Computed values

Task: estimate the PET-OMat-S (machine-learned potential) result for Hf4TiCrC2N4 (Amm2).
Answer: incompressibility 236 GPa